Relaxed structures from a DFT study of an O vacancy near the interface of monoclinic ZrO2(001) on amorphous SiO2

They can include metastable forms and reference structures, such as a clean host or a free molecule. Learned potentials proposed many of the starting structures, and made any amorphous part.

A periodic cell (O177Si39Zr50, charge +2), relaxed in HSE06:
266
Lattice="11.5549 0 0 0.1303 11.6515 0 0 0 26.6745" pbc="T T T"
O 0.546 4.154 0.04
O 3.436 11.433 0.046
O 10.59 1.874 0.135
O 8.008 8.898 0.11
O 1.2 6.781 0.178
O 6.185 4.149 0.341
O 2.784 2.3 0.506
O 0.598 9.425 0.514
O 7.517 0.282 0.64
O 9.735 5.362 0.579
O 2.9 8.595 0.552
Zr 5.786 11.479 0.593
O 5.48 7.048 0.697
Zr 3.595 6.588 0.761
Zr 10.064 9.085 0.998
Zr 0.783 2.352 1.226
Zr 7.794 4.505 1.252
Zr 9.206 0.8 1.431
Zr 4.77 3.124 1.412
Zr 2.329 10.398 1.537
Zr 0.125 5.696 1.6
Zr 6.834 8.039 1.638
O 3.645 4.84 1.728
O 1.143 0.389 1.787
O 8.378 2.712 1.831
O 5.89 9.806 1.886
O 10.788 7.473 2.097
O 5.435 1.383 2.368
O 0.903 3.911 2.543
O 7.753 6.218 2.48
O 10.228 10.794 2.459
O 8.667 8.731 2.721
O 10.939 1.801 2.783
O 1.882 6.451 2.773
O 3.829 10.902 2.836
O 6.348 4.005 2.854
O 3.53 2.854 3.249
O 8.205 0.565 3.3
O 10.413 5.207 3.258
O 1.367 9.752 3.252
O 5.793 7.63 3.413
Zr 0.195 0.048 3.733
Zr 7.232 2.318 3.748
Zr 2.647 4.665 3.719
Zr 9.516 7.037 3.749
Zr 5.024 9.491 3.827
Zr 3.992 1.059 4.062
Zr 8.784 10.401 4.13
Zr 10.937 3.431 4.195
Zr 6.35 5.723 4.189
Zr 1.601 7.968 4.257
O 1.954 0.755 4.431
O 8.932 3.068 4.549
O 4.355 5.391 4.495
O 6.761 10.109 4.512
O 11.248 7.548 4.696
O 3.572 8.396 4.945
O 5.897 1.358 5.047
O 1.302 3.679 5.106
O 8.245 6.003 5.134
O 10.651 10.649 5.079
O 11.258 1.479 5.367
O 6.672 3.833 5.425
O 2.077 6.123 5.432
O 9.015 8.474 5.404
O 4.485 10.83 5.403
O 3.613 2.072 5.906
O 8.366 11.429 5.934
O 10.568 4.443 5.99
O 5.968 6.715 6.007
O 1.32 9.025 6.002
Zr 1.603 1.76 6.34
Zr 8.539 4.095 6.419
Zr 3.948 6.392 6.403
Zr 6.362 11.079 6.39
Zr 10.874 8.682 6.47
Zr 5.347 2.789 6.749
Zr 3.111 9.757 6.739
Zr 9.975 0.44 6.778
Zr 7.724 7.412 6.835
Zr 0.756 5.11 6.853
O 6.791 9.224 7.14
O 2.16 11.545 7.059
O 9.06 2.276 7.188
O 4.418 4.599 7.171
O 11.415 6.921 7.32
O 6.238 1.085 7.684
O 1.64 3.394 7.733
O 4.014 8.056 7.68
O 10.933 10.373 7.695
O 8.611 5.721 7.8
O 0.116 1.289 7.993
O 7.081 3.652 8.035
O 4.831 10.611 7.97
O 2.478 5.961 8.069
O 9.418 8.254 8.084
O 8.857 0.091 8.548
O 4.287 2.466 8.547
O 2.043 9.401 8.531
O 11.222 4.745 8.661
O 6.669 7.09 8.681
Zr 1.104 11.211 8.947
Zr 7.973 1.909 8.976
Zr 3.344 4.258 9.036
Zr 5.698 8.9 8.987
Zr 10.305 6.572 9.159
Zr 4.718 0.625 9.331
Zr 0.146 2.926 9.439
Zr 9.435 9.931 9.424
Zr 7.143 5.266 9.496
Zr 2.485 7.636 9.487
O 2.717 0.274 9.697
O 7.438 9.596 9.777
O 9.709 2.445 9.935
O 5.136 4.922 9.908
O 0.531 7.152 9.983
O 11.328 10.243 10.239
O 6.617 0.873 10.286
O 2.018 3.224 10.338
O 9.012 5.426 10.443
O 4.418 7.827 10.368
O 0.471 1.004 10.615
O 7.399 3.328 10.581
O 5.183 10.32 10.557
O 2.866 5.649 10.675
O 9.78 7.981 10.782
O 4.336 1.654 11.092
O 2.11 8.915 11.137
O 9.026 11.046 11.18
O 11.327 3.908 11.298
Zr 2.327 1.227 11.597
O 6.742 6.196 11.556
Zr 9.28 3.656 11.667
Zr 4.739 5.957 11.689
Zr 7.108 10.544 11.673
Zr 6.164 2.224 11.841
Zr 0.11 8.318 11.788
Zr 3.866 9.549 11.928
Zr 10.828 11.634 11.907
Zr 1.559 4.641 12.09
O 3.031 11.231 12.35
O 7.587 8.84 12.433
O 5.03 3.884 12.543
Zr 8.469 7.106 12.487
O 1.478 6.936 12.625
O 11.058 9.912 12.742
O 7.243 0.693 12.923
O 9.681 1.658 12.874
O 2.566 2.924 12.902
O 4.029 7.758 12.996
O 7.662 3.092 13.089
O 5.485 10.622 13.124
O 0.674 0.613 13.233
O 9.428 4.971 13.165
O 10.565 7.106 13.23
O 3.307 5.446 13.317
O 4.79 1.609 13.629
Si 4.025 3.123 13.601
Si 2.746 6.943 13.627
Si 8.282 1.721 13.708
O 0.464 4.825 13.679
Si 10.669 5.624 14.007
Si 5.052 0.067 14.282
O 1.6 9.884 14.307
O 8.19 7.011 14.453
Si 0.828 11.342 14.556
O 3.95 3.55 15.107
O 2.359 7.478 15.099
O 3.929 11.163 15.085
O 10.891 11.05 15.163
O 8.208 1.695 15.325
O 6.143 0.272 15.436
O 10.547 5.431 15.607
Si 1.661 8.862 15.584
O 9.102 9.142 15.706
O 1.52 0.368 15.791
Si 8.356 7.701 15.897
O 0.128 8.685 16.034
Si 10.498 9.804 16.141
Si 6.906 1.393 16.302
Si 2.941 11.202 16.348
O 6.015 2.745 16.523
O 6.889 7.882 16.516
Si 4.622 3.598 16.566
O 2.526 9.663 16.704
O 4.754 5.173 16.877
O 9.158 6.892 17.072
Si 10.402 5.868 17.162
O 3.461 0.302 17.602
O 3.531 2.953 17.554
O 7.249 0.747 17.739
O 0.206 6.59 17.665
O 4.68 7.742 17.741
O 10.434 10.32 17.652
Si 6.189 8.349 17.878
Si 4.256 6.197 18.036
O 6.437 9.934 17.966
O 10.172 4.688 18.291
O 2.68 6.114 18.301
Si 3.125 1.665 18.42
O 1.56 1.657 18.776
Si 7.136 11.15 18.774
Si 1.225 6.433 18.905
Si 10.197 10.672 19.199
O 5.073 5.69 19.334
O 6.771 7.714 19.266
O 8.588 10.797 19.422
O 10.857 0.384 19.532
O 4.065 1.705 19.716
Si 10.852 4.386 19.765
O 0.681 5.226 19.833
O 1.271 7.777 19.786
Si 0.435 1.457 19.925
O 6.053 11.461 19.933
O 11.197 2.846 20.064
Si 6.255 6.447 20.117
O 10.855 9.521 20.146
O 7.481 5.45 20.392
O 1.872 10.181 20.584
Si 4.897 0.766 20.72
Si 0.75 9.002 20.668
O 9.894 4.831 21.001
O 1.235 0.983 21.28
O 5.895 1.702 21.571
Si 8.423 4.976 21.611
O 5.587 6.843 21.554
O 3.879 11.637 21.596
Si 2.277 11.331 21.66
O 5.347 4.205 22.04
O 7.844 3.552 22.201
O 0.653 8.586 22.249
Si 6.336 2.982 22.412
Si 5.126 5.706 22.598
O 8.366 6.128 22.784
O 3.589 5.766 23.046
O 1.841 10.741 23.139
Si 0.918 9.461 23.58
O 6.03 5.882 23.938
O 6.102 2.48 23.954
Si 7.46 6.595 24.051
O 11.05 9.908 24.198
O 7.236 8.174 24.303
O 10.207 0.689 24.44
O 1.679 4.67 24.351
O 11.263 3.023 24.495
Si 3.207 5.12 24.47
O 8.469 10.397 24.544
O 3.544 1.444 24.622
O 10.788 5.558 24.837
O 1.602 8.608 24.803
Si 4.833 2.43 24.92
Si 9.962 10.834 24.912
O 4.139 3.884 24.954
Si 0.308 4.397 25.099
Si 11.162 1.642 25.275
Si 7.411 9.435 25.308
O 8.207 6.045 25.403
O 3.439 6.227 25.595
O 1.12 1.123 25.714
O 6.084 10.258 25.717
Si 9.751 6.245 25.862
Si 2.753 1.127 25.996
O 10.207 7.749 26.139
O 5.24 1.82 26.397
Si 1.458 8.305 26.378
O 10.035 10.864 26.546

A periodic cell (O177Si39Zr50, charge +1, net moment 1 μB), relaxed in HSE06:
266
Lattice="11.5549 0 0 0.1303 11.6515 0 0 0 26.6745" pbc="T T T"
O 10.602 1.857 0.146
O 0.546 4.138 0.068
O 8.001 8.902 0.118
O 3.466 11.42 0.087
O 1.176 6.788 0.185
O 6.205 4.162 0.342
O 2.888 8.638 0.357
O 2.799 2.296 0.524
O 0.587 9.405 0.53
O 7.517 0.275 0.649
O 9.734 5.362 0.572
Zr 5.773 11.482 0.623
O 5.463 7.058 0.763
Zr 3.558 6.676 0.873
Zr 10.066 9.087 1
Zr 0.799 2.299 1.256
Zr 7.807 4.518 1.264
Zr 9.2 0.802 1.436
Zr 4.779 3.161 1.416
Zr 0.13 5.672 1.606
Zr 2.398 10.285 1.588
Zr 6.832 8.052 1.67
O 1.194 0.362 1.821
O 8.38 2.718 1.837
O 3.652 4.864 1.758
O 5.868 9.813 1.886
O 10.757 7.45 2.067
O 5.479 1.438 2.385
O 10.207 10.796 2.446
O 7.77 6.227 2.485
O 0.91 3.878 2.563
O 8.672 8.738 2.732
O 10.931 1.788 2.783
O 1.848 6.42 2.769
O 6.355 4.032 2.86
O 3.857 11.013 2.857
O 8.202 0.577 3.312
O 3.542 2.87 3.263
O 10.421 5.199 3.264
O 1.291 9.808 3.293
O 5.85 7.647 3.471
Zr 0.214 0.035 3.717
Zr 7.216 2.324 3.741
Zr 2.65 4.665 3.726
Zr 9.544 7.045 3.747
Zr 4.939 9.48 3.816
Zr 3.998 1.077 4.07
Zr 8.759 10.405 4.124
Zr 10.941 3.417 4.195
Zr 6.359 5.742 4.194
Zr 1.695 8.004 4.214
O 1.952 0.783 4.456
O 8.931 3.075 4.546
O 4.359 5.414 4.503
O 6.733 10.126 4.493
O 11.287 7.597 4.642
O 5.896 1.359 5.063
O 1.303 3.684 5.124
O 8.256 6.004 5.141
O 3.612 8.366 5.067
O 10.631 10.661 5.08
O 11.252 1.488 5.377
O 6.67 3.828 5.428
O 2.083 6.127 5.432
O 9.027 8.467 5.406
O 4.457 10.826 5.41
O 3.613 2.082 5.933
O 8.353 11.421 5.946
O 10.57 4.441 5.993
O 5.981 6.692 6.047
O 1.344 9.045 5.986
Zr 1.601 1.76 6.341
Zr 8.541 4.097 6.405
Zr 3.951 6.404 6.408
Zr 10.905 8.69 6.429
Zr 6.351 11.07 6.366
Zr 9.974 0.436 6.758
Zr 5.35 2.789 6.752
Zr 0.764 5.114 6.835
Zr 7.739 7.415 6.828
Zr 3.119 9.754 6.766
O 6.784 9.216 7.139
O 2.162 11.548 7.077
O 9.051 2.272 7.182
O 4.41 4.595 7.177
O 11.41 6.92 7.294
O 6.236 1.08 7.689
O 1.643 3.401 7.746
O 4.015 8.048 7.739
O 10.941 10.378 7.686
O 8.616 5.721 7.803
O 0.112 1.297 7.997
O 7.083 3.656 8.037
O 4.834 10.608 7.979
O 2.474 5.966 8.07
O 9.429 8.26 8.08
O 2.03 9.398 8.542
O 8.866 0.093 8.55
O 4.296 2.469 8.566
O 11.224 4.751 8.661
O 6.688 7.096 8.702
Zr 1.099 11.216 8.939
Zr 7.973 1.906 8.962
Zr 3.341 4.257 9.027
Zr 5.706 8.895 8.988
Zr 10.307 6.576 9.138
Zr 4.723 0.623 9.326
Zr 0.147 2.932 9.428
Zr 9.44 9.933 9.404
Zr 7.146 5.266 9.483
Zr 2.495 7.634 9.485
O 2.719 0.27 9.703
O 7.445 9.605 9.775
O 9.709 2.45 9.931
O 5.136 4.934 9.908
O 0.53 7.165 9.969
O 11.324 10.238 10.237
O 6.619 0.869 10.289
O 2.017 3.221 10.344
O 9.009 5.429 10.443
O 4.426 7.822 10.396
O 0.47 1.003 10.612
O 7.397 3.326 10.578
O 5.186 10.316 10.561
O 2.861 5.648 10.673
O 9.777 7.975 10.785
O 4.339 1.646 11.101
O 2.112 8.919 11.142
O 9.027 11.048 11.18
O 11.325 3.914 11.297
Zr 2.328 1.224 11.59
O 6.742 6.195 11.568
Zr 9.277 3.661 11.652
Zr 4.74 5.968 11.68
Zr 7.111 10.546 11.665
Zr 6.165 2.226 11.834
Zr 0.108 8.321 11.772
Zr 3.864 9.549 11.93
Zr 10.825 11.634 11.896
Zr 1.559 4.639 12.08
O 7.589 8.841 12.43
O 3.033 11.234 12.363
O 5.029 3.883 12.54
Zr 8.469 7.106 12.47
O 1.471 6.936 12.614
O 11.065 9.915 12.738
O 7.24 0.694 12.925
O 9.681 1.656 12.876
O 2.563 2.922 12.902
O 4.017 7.773 13.018
O 7.663 3.095 13.087
O 5.486 10.62 13.128
O 0.673 0.619 13.227
O 9.425 4.976 13.155
O 10.563 7.112 13.235
O 3.303 5.452 13.312
O 4.788 1.611 13.639
Si 4.024 3.124 13.593
Si 2.733 6.945 13.621
Si 8.281 1.723 13.702
O 0.465 4.829 13.678
Si 10.666 5.625 13.995
Si 5.046 0.067 14.278
O 1.589 9.884 14.307
O 8.172 7.011 14.447
Si 0.818 11.343 14.542
O 3.947 3.563 15.098
O 2.326 7.471 15.096
O 10.876 11.059 15.142
O 3.923 11.165 15.088
O 8.2 1.697 15.323
O 6.136 0.265 15.437
O 10.524 5.419 15.595
Si 1.643 8.861 15.582
O 9.084 9.149 15.689
O 1.504 0.36 15.788
Si 8.34 7.706 15.883
O 0.11 8.705 16.045
Si 10.475 9.821 16.123
Si 6.897 1.392 16.294
Si 2.927 11.196 16.342
O 6.003 2.742 16.52
O 6.882 7.891 16.525
Si 4.611 3.594 16.559
O 2.518 9.656 16.699
O 4.754 5.164 16.889
Si 10.384 5.866 17.143
O 9.149 6.901 17.06
O 3.511 2.945 17.535
O 3.435 0.295 17.604
O 0.196 6.579 17.635
O 10.387 10.365 17.623
O 7.233 0.75 17.737
O 4.662 7.737 17.732
Si 6.168 8.352 17.881
Si 4.24 6.194 18.035
O 6.404 9.94 17.972
O 10.148 4.695 18.281
O 2.662 6.099 18.284
Si 3.096 1.664 18.408
O 1.529 1.664 18.758
Si 7.106 11.159 18.774
Si 1.207 6.434 18.881
Si 10.164 10.691 19.176
O 5.038 5.703 19.35
O 6.733 7.726 19.279
O 8.558 10.803 19.422
O 10.822 0.402 19.522
O 4.028 1.714 19.71
O 1.261 7.794 19.734
Si 10.825 4.399 19.758
O 0.65 5.246 19.826
Si 0.409 1.467 19.913
O 6.026 11.482 19.931
O 11.18 2.861 20.054
Si 6.218 6.461 20.136
O 10.834 9.525 20.092
O 7.448 5.465 20.397
O 1.846 10.194 20.547
Si 0.727 9.012 20.62
Si 4.864 0.784 20.718
O 9.861 4.837 20.989
O 1.208 0.988 21.264
O 5.854 1.732 21.56
Si 8.395 4.993 21.613
O 5.552 6.856 21.572
Si 2.244 11.331 21.644
O 3.847 11.643 21.585
O 5.307 4.227 22.067
O 7.808 3.572 22.201
O 0.606 8.584 22.19
Si 6.299 3 22.423
Si 5.107 5.728 22.639
O 8.358 6.154 22.773
O 3.588 5.816 23.131
O 1.795 10.723 23.106
Si 0.849 9.449 23.533
O 6.086 2.472 23.954
O 6.045 5.892 23.951
Si 7.469 6.617 24.058
O 10.979 9.916 24.12
O 7.234 8.195 24.308
O 10.217 0.699 24.442
O 1.697 4.684 24.397
O 11.304 3.008 24.512
Si 3.22 5.142 24.554
O 8.432 10.434 24.551
O 3.547 1.43 24.653
O 1.489 8.565 24.741
O 10.796 5.54 24.845
Si 4.83 2.424 24.943
Si 9.938 10.846 24.9
O 4.151 3.882 24.971
Si 0.323 4.389 25.132
Si 11.183 1.629 25.294
Si 7.396 9.452 25.327
O 8.222 6.055 25.392
O 1.135 1.093 25.74
O 3.455 6.205 25.708
O 6.067 10.268 25.734
Si 9.764 6.251 25.861
Si 2.768 1.103 26.038
O 10.208 7.762 26.112
Si 1.411 8.303 26.329
O 5.254 1.831 26.415
O 10.04 10.856 26.526

A periodic cell (O177Si39Zr50), relaxed in HSE06:
266
Lattice="11.5549 0 0 0.1303 11.6515 0 0 0 26.6745" pbc="T T T"
O 0.544 4.131 0.09
O 8.007 8.904 0.121
O 3.502 11.423 0.103
O 10.608 1.85 0.15
O 1.158 6.798 0.207
O 2.89 8.669 0.24
O 6.23 4.175 0.348
O 2.808 2.302 0.542
O 0.587 9.391 0.53
O 7.515 0.283 0.648
O 9.736 5.362 0.566
Zr 5.759 11.485 0.653
O 5.454 7.055 0.83
Zr 3.529 6.775 1.016
Zr 10.078 9.086 1.004
Zr 0.808 2.267 1.278
Zr 7.824 4.525 1.279
Zr 9.193 0.804 1.436
Zr 4.786 3.195 1.424
Zr 0.136 5.654 1.614
Zr 2.432 10.2 1.609
Zr 6.838 8.057 1.687
O 1.22 0.364 1.85
O 8.384 2.72 1.849
O 3.667 4.884 1.793
O 5.889 9.822 1.892
O 10.742 7.433 2.052
O 5.503 1.466 2.396
O 10.194 10.799 2.434
O 7.785 6.229 2.493
O 0.917 3.853 2.582
O 8.684 8.739 2.741
O 10.916 1.783 2.788
O 1.829 6.383 2.778
O 3.882 11.052 2.842
O 6.362 4.046 2.869
O 8.2 0.581 3.317
O 3.553 2.869 3.275
O 10.423 5.187 3.267
O 1.235 9.821 3.292
O 5.895 7.657 3.51
Zr 0.227 0.024 3.701
Zr 7.21 2.324 3.738
Zr 2.658 4.656 3.735
Zr 9.566 7.049 3.749
Zr 4.879 9.456 3.791
Zr 4.004 1.071 4.065
Zr 8.744 10.405 4.121
Zr 10.944 3.405 4.194
Zr 6.369 5.753 4.197
Zr 1.772 8.028 4.156
O 1.958 0.781 4.474
O 4.369 5.422 4.512
O 6.727 10.139 4.49
O 8.933 3.075 4.551
O 11.304 7.622 4.611
O 5.895 1.351 5.07
O 1.304 3.675 5.139
O 8.266 5.999 5.15
O 3.642 8.338 5.117
O 10.619 10.664 5.081
O 11.254 1.489 5.385
O 6.671 3.818 5.434
O 2.093 6.116 5.436
O 9.033 8.463 5.413
O 4.439 10.814 5.402
O 3.616 2.082 5.945
O 10.574 4.441 5.997
O 1.366 9.069 5.957
O 8.35 11.422 5.956
O 5.994 6.674 6.073
Zr 1.606 1.756 6.338
Zr 6.348 11.059 6.341
Zr 8.546 4.096 6.397
Zr 3.956 6.406 6.408
Zr 10.937 8.693 6.391
Zr 9.979 0.43 6.743
Zr 5.353 2.783 6.748
Zr 0.774 5.114 6.821
Zr 7.753 7.415 6.822
Zr 3.123 9.748 6.767
O 6.785 9.209 7.142
O 2.171 11.549 7.093
O 9.054 2.27 7.185
O 4.409 4.588 7.184
O 11.416 6.92 7.282
O 6.239 1.078 7.692
O 10.95 10.379 7.68
O 1.648 3.404 7.755
O 8.623 5.721 7.809
O 4.017 8.045 7.766
O 0.116 1.299 8.001
O 7.088 3.658 8.039
O 4.839 10.607 7.978
O 2.477 5.968 8.074
O 9.439 8.26 8.081
O 2.02 9.389 8.541
O 8.875 0.093 8.554
O 4.3 2.465 8.578
O 11.227 4.753 8.663
O 6.7 7.098 8.717
Zr 1.1 11.214 8.931
Zr 7.976 1.901 8.951
Zr 3.342 4.253 9.02
Zr 5.712 8.892 8.982
Zr 10.312 6.576 9.123
Zr 4.73 0.617 9.318
Zr 0.151 2.933 9.419
Zr 9.445 9.932 9.387
Zr 7.152 5.263 9.473
Zr 2.501 7.632 9.477
O 2.725 0.258 9.713
O 7.452 9.607 9.775
O 9.712 2.45 9.934
O 5.139 4.937 9.91
O 0.532 7.171 9.963
O 11.323 10.231 10.236
O 6.622 0.863 10.29
O 2.017 3.215 10.35
O 9.008 5.429 10.446
O 4.428 7.815 10.409
O 0.472 0.998 10.61
O 7.398 3.323 10.576
O 5.191 10.31 10.561
O 2.858 5.641 10.671
O 9.778 7.968 10.791
O 4.344 1.639 11.107
O 2.113 8.925 11.141
O 9.029 11.048 11.18
O 11.327 3.916 11.298
Zr 2.333 1.219 11.582
Zr 9.278 3.664 11.642
O 6.743 6.196 11.579
Zr 4.742 5.974 11.67
Zr 7.115 10.544 11.658
Zr 6.167 2.226 11.827
Zr 0.107 8.324 11.76
Zr 3.862 9.551 11.926
Zr 10.825 11.633 11.886
Zr 1.561 4.634 12.072
O 7.594 8.841 12.431
O 3.039 11.236 12.378
O 5.03 3.88 12.539
Zr 8.471 7.104 12.459
O 1.468 6.94 12.605
O 11.072 9.919 12.738
O 7.238 0.694 12.926
O 9.684 1.652 12.88
O 2.563 2.92 12.903
O 4.009 7.788 13.031
O 7.665 3.096 13.085
O 5.489 10.616 13.13
O 0.671 0.621 13.225
O 9.427 4.978 13.15
O 10.562 7.118 13.243
O 3.303 5.458 13.307
O 4.789 1.611 13.648
Si 4.026 3.122 13.588
Si 2.727 6.948 13.615
Si 8.281 1.723 13.697
O 0.471 4.834 13.68
Si 10.669 5.626 13.987
Si 5.044 0.064 14.274
O 1.583 9.88 14.308
O 8.157 7.01 14.446
Si 0.81 11.34 14.532
O 3.949 3.575 15.091
O 2.307 7.464 15.094
O 10.867 11.061 15.133
O 3.922 11.166 15.092
O 8.193 1.698 15.322
O 6.133 0.257 15.438
O 10.514 5.411 15.588
Si 1.633 8.857 15.579
O 9.075 9.148 15.685
O 1.494 0.352 15.787
Si 8.328 7.706 15.877
O 0.101 8.714 16.054
Si 10.463 9.827 16.114
Si 6.891 1.389 16.288
Si 2.918 11.19 16.337
O 5.994 2.736 16.521
O 6.877 7.902 16.537
Si 4.602 3.59 16.554
O 2.514 9.648 16.696
O 4.752 5.155 16.906
Si 10.37 5.861 17.131
O 9.137 6.899 17.054
O 3.493 2.936 17.519
O 3.416 0.287 17.607
O 0.181 6.575 17.623
O 10.361 10.389 17.608
O 7.224 0.751 17.735
O 4.647 7.734 17.723
Si 6.149 8.358 17.885
Si 4.225 6.192 18.037
O 6.373 9.949 17.982
O 10.134 4.692 18.271
O 2.644 6.091 18.271
Si 3.076 1.661 18.401
O 1.508 1.666 18.75
Si 7.086 11.167 18.776
Si 1.192 6.435 18.869
Si 10.144 10.7 19.164
O 6.697 7.741 19.294
O 5.005 5.719 19.367
O 8.539 10.803 19.42
O 10.798 0.411 19.519
O 4.004 1.722 19.703
O 1.254 7.803 19.707
Si 10.805 4.404 19.753
O 0.627 5.257 19.822
Si 0.391 1.471 19.91
O 6.016 11.507 19.936
O 11.168 2.868 20.051
O 10.821 9.527 20.061
Si 6.182 6.478 20.157
O 7.418 5.486 20.4
O 1.83 10.201 20.526
Si 0.713 9.017 20.596
Si 4.843 0.802 20.721
O 9.831 4.838 20.974
O 1.191 0.988 21.256
O 5.818 1.766 21.56
Si 8.371 5.013 21.613
O 5.52 6.873 21.592
Si 2.225 11.328 21.637
O 3.828 11.649 21.578
O 5.264 4.256 22.089
O 7.772 3.599 22.201
O 0.58 8.581 22.157
Si 6.262 3.03 22.436
Si 5.088 5.755 22.681
O 8.36 6.184 22.759
O 1.774 10.706 23.087
O 3.595 5.877 23.224
Si 0.811 9.437 23.511
O 6.066 2.492 23.959
O 6.07 5.9 23.958
Si 7.484 6.641 24.061
O 10.941 9.923 24.073
O 7.24 8.215 24.309
O 10.235 0.706 24.442
O 1.725 4.708 24.448
O 11.349 3.001 24.522
O 8.418 10.46 24.556
O 3.544 1.458 24.675
Si 3.236 5.199 24.657
O 1.423 8.529 24.705
O 10.808 5.528 24.85
Si 9.93 10.857 24.894
Si 4.825 2.452 24.974
O 4.17 3.919 25.023
Si 0.345 4.387 25.157
Si 11.206 1.623 25.308
Si 7.394 9.47 25.343
O 8.243 6.064 25.377
O 6.064 10.276 25.749
O 1.149 1.074 25.762
O 3.451 6.238 25.822
Si 9.781 6.255 25.86
Si 2.784 1.1 26.068
O 10.214 7.77 26.095
Si 1.4 8.296 26.303
O 5.263 1.85 26.432
O 10.049 10.85 26.514
